Simulation summary

Crystal & Symmetry & Theory & Result \\
\hline
tetragonal Sr$_{2}$Pd$_{4}$Ga$_{3}$Ge & P$\bar{4}$m2 & r2SCAN & imaginary dielectric function ε$_{2}$ (interband only) at 0.5 eV 98; imaginary dielectric function ε$_{2}$ (interband only) at 0.75 eV 58; imaginary dielectric function ε$_{2}$ (interband only) at 1 eV 42; imaginary dielectric function ε$_{2}$ (interband only) at 1.25 eV 28; imaginary dielectric function ε$_{2}$ (interband only) at 1.5 eV 21; imaginary dielectric function ε$_{2}$ (interband only) at 2 eV 9.6 \\
rhombohedral YScGeSe & R3m & r2SCAN & imaginary dielectric function ε$_{2}$ (interband only) at 3 eV 9.7; imaginary dielectric function ε$_{2}$ (interband only) at 5 eV 5.6 \\
orthorhombic CuAuAl$_{2}$ & Pmm2 & r2SCAN & imaginary dielectric function ε$_{2}$ (interband only) at 3 eV 15; imaginary dielectric function ε$_{2}$ (interband only) at 5 eV 5.3 \\
trigonal Mg$_{2}$Ni$_{12}$P$_{7}$ & P$\bar{3}$ & r2SCAN & imaginary dielectric function ε$_{2}$ (interband only) at 3 eV 11; imaginary dielectric function ε$_{2}$ (interband only) at 5 eV 6.9 \\
orthorhombic Ca$_{2}$AlSi$_{2}$ & Immm & r2SCAN & imaginary dielectric function ε$_{2}$ (interband only) at 0.5 eV 18; imaginary dielectric function ε$_{2}$ (interband only) at 0.75 eV 8.6; imaginary dielectric function ε$_{2}$ (interband only) at 1 eV 12; imaginary dielectric function ε$_{2}$ (interband only) at 1.25 eV 17; imaginary dielectric function ε$_{2}$ (interband only) at 1.5 eV 27; imaginary dielectric function ε$_{2}$ (interband only) at 2 eV 14 \\
monoclinic Ba$_{3}$Au$_{2}$Sn$_{2}$ & C2/m & r2SCAN & imaginary dielectric function ε$_{2}$ (interband only) at 3 eV 8.0; imaginary dielectric function ε$_{2}$ (interband only) at 5 eV 7.0 \\
tetragonal YIn$_{2}$Bi & P4/mmm & r²SCAN+rVV10 & imaginary dielectric function ε$_{2}$ (interband only) at 0.5 eV 95; imaginary dielectric function ε$_{2}$ (interband only) at 0.75 eV 52; imaginary dielectric function ε$_{2}$ (interband only) at 1 eV 39; imaginary dielectric function ε$_{2}$ (interband only) at 1.25 eV 30; imaginary dielectric function ε$_{2}$ (interband only) at 1.5 eV 29; imaginary dielectric function ε$_{2}$ (interband only) at 2 eV 21 \\
tetragonal La$_{3}$MgCu$_{2}$ & P4/mmm & r2SCAN & imaginary dielectric function ε$_{2}$ (interband only) at 0.5 eV 66; imaginary dielectric function ε$_{2}$ (interband only) at 0.75 eV 37; imaginary dielectric function ε$_{2}$ (interband only) at 1 eV 28; imaginary dielectric function ε$_{2}$ (interband only) at 1.25 eV 24; imaginary dielectric function ε$_{2}$ (interband only) at 1.5 eV 23; imaginary dielectric function ε$_{2}$ (interband only) at 2 eV 15 \\
orthorhombic CaAu & Cmcm & r2SCAN & imaginary dielectric function ε$_{2}$ (interband only) at 3 eV 7.3; imaginary dielectric function ε$_{2}$ (interband only) at 5 eV 4.7 \\
hexagonal ZrAg$_{2}$ & P6/mmm & r2SCAN & imaginary dielectric function ε$_{2}$ (interband only) at 0.5 eV 30; imaginary dielectric function ε$_{2}$ (interband only) at 0.75 eV 20; imaginary dielectric function ε$_{2}$ (interband only) at 1 eV 17; imaginary dielectric function ε$_{2}$ (interband only) at 1.25 eV 18; imaginary dielectric function ε$_{2}$ (interband only) at 1.5 eV 30; imaginary dielectric function ε$_{2}$ (interband only) at 2 eV 33 \\
trigonal MgGa$_{2}$Ge$_{2}$ & P$\bar{3}$m1 & r2SCAN & imaginary dielectric function ε$_{2}$ (interband only) at 0.5 eV 19; imaginary dielectric function ε$_{2}$ (interband only) at 0.75 eV 15; imaginary dielectric function ε$_{2}$ (interband only) at 1 eV 14; imaginary dielectric function ε$_{2}$ (interband only) at 1.25 eV 17; imaginary dielectric function ε$_{2}$ (interband only) at 1.5 eV 17; imaginary dielectric function ε$_{2}$ (interband only) at 2 eV 26 \\
Ca3Pt2 & R-3 & r2SCAN & imaginary dielectric function ε$_{2}$ (interband only) at 3 eV 8.2; imaginary dielectric function ε$_{2}$ (interband only) at 5 eV 5.1 \\
cubic HfNi$_{4}$Zn & F$\bar{4}$3m & r2SCAN & imaginary dielectric function ε$_{2}$ (interband only) at 3 eV 13; imaginary dielectric function ε$_{2}$ (interband only) at 5 eV 9.5 \\
tetragonal InSnSe & I4/mmm & r²SCAN+rVV10 & imaginary dielectric function ε$_{2}$ (interband only) at 0.5 eV 25; imaginary dielectric function ε$_{2}$ (interband only) at 0.75 eV 23; imaginary dielectric function ε$_{2}$ (interband only) at 1 eV 29; imaginary dielectric function ε$_{2}$ (interband only) at 1.25 eV 26; imaginary dielectric function ε$_{2}$ (interband only) at 1.5 eV 19; imaginary dielectric function ε$_{2}$ (interband only) at 2 eV 23 \\
orthorhombic Zn$_{4}$In & Cmcm & r2SCAN & imaginary dielectric function ε$_{2}$ (interband only) at 3 eV 6.3; imaginary dielectric function ε$_{2}$ (interband only) at 5 eV 1.3 \\
monoclinic Ru$_{5}$Ir & Cm & r2SCAN & imaginary dielectric function ε$_{2}$ (interband only) at 0.5 eV 46; imaginary dielectric function ε$_{2}$ (interband only) at 0.75 eV 42; imaginary dielectric function ε$_{2}$ (interband only) at 1 eV 44; imaginary dielectric function ε$_{2}$ (interband only) at 1.25 eV 33; imaginary dielectric function ε$_{2}$ (interband only) at 1.5 eV 39; imaginary dielectric function ε$_{2}$ (interband only) at 2 eV 53 \\
tetragonal Y$_{5}$Rh$_{4}$In & P4/mmm & r2SCAN & imaginary dielectric function ε$_{2}$ (interband only) at 0.5 eV 77; imaginary dielectric function ε$_{2}$ (interband only) at 0.75 eV 38; imaginary dielectric function ε$_{2}$ (interband only) at 1 eV 29; imaginary dielectric function ε$_{2}$ (interband only) at 1.25 eV 21; imaginary dielectric function ε$_{2}$ (interband only) at 1.5 eV 17; imaginary dielectric function ε$_{2}$ (interband only) at 2 eV 11 \\
orthorhombic ScRuCuAl & Pmmm & r2SCAN & imaginary dielectric function ε$_{2}$ (interband only) at 0.5 eV 19; imaginary dielectric function ε$_{2}$ (interband only) at 0.75 eV 22; imaginary dielectric function ε$_{2}$ (interband only) at 1 eV 23; imaginary dielectric function ε$_{2}$ (interband only) at 1.25 eV 21; imaginary dielectric function ε$_{2}$ (interband only) at 1.5 eV 16; imaginary dielectric function ε$_{2}$ (interband only) at 2 eV 16 \\
trigonal Y$_{2}$CuAuGe$_{2}$ & P3m1 & r2SCAN & imaginary dielectric function ε$_{2}$ (interband only) at 0.5 eV 12; imaginary dielectric function ε$_{2}$ (interband only) at 0.75 eV 12; imaginary dielectric function ε$_{2}$ (interband only) at 1 eV 11; imaginary dielectric function ε$_{2}$ (interband only) at 1.25 eV 13; imaginary dielectric function ε$_{2}$ (interband only) at 1.5 eV 21; imaginary dielectric function ε$_{2}$ (interband only) at 2 eV 41 \\
cubic Zr$_{3}$NbN & Pm$\bar{3}$m & r2SCAN & imaginary dielectric function ε$_{2}$ (interband only) at 3 eV 16; imaginary dielectric function ε$_{2}$ (interband only) at 5 eV 8.7 \\
tetragonal YCo$_{2}$Si$_{2}$ & I4/mmm & r2SCAN & imaginary dielectric function ε$_{2}$ (interband only) at 3 eV 12; imaginary dielectric function ε$_{2}$ (interband only) at 5 eV 7.1 \\
tetragonal MgPdIn$_{5}$ & P4/mmm & r2SCAN & imaginary dielectric function ε$_{2}$ (interband only) at 0.5 eV 135; imaginary dielectric function ε$_{2}$ (interband only) at 0.75 eV 92; imaginary dielectric function ε$_{2}$ (interband only) at 1 eV 61; imaginary dielectric function ε$_{2}$ (interband only) at 1.25 eV 40; imaginary dielectric function ε$_{2}$ (interband only) at 1.5 eV 37; imaginary dielectric function ε$_{2}$ (interband only) at 2 eV 20 \\
monoclinic Zn$_{3}$InGa$_{2}$ & C2/m & r2SCAN & imaginary dielectric function ε$_{2}$ (interband only) at 3 eV 9.3; imaginary dielectric function ε$_{2}$ (interband only) at 5 eV 1.8 \\
monoclinic Y$_{2}$ScZrBi$_{4}$ & P2/m & r²SCAN+rVV10 & imaginary dielectric function ε$_{2}$ (interband only) at 3 eV 14; imaginary dielectric function ε$_{2}$ (interband only) at 5 eV 9.0 \\